r²SCAN predicts that a near-interface Si dangling bond with three Si back-bonds at Si2N2O/Si(001) (1.0 Å into the Si from interface 2, total charge -1, reaction: Si-H + H in a bond of the channel → bare Si + H2) (remark: one path at one site in one model; the bonds that change differ from those named; the products have a lower arrangement; the same calculation in HSE06 missed its lab check) has an energy of the final state relative to the neutral dangling bond alone, H2 in the gas and an electron at the conduction edge of Si of 0.77 eV.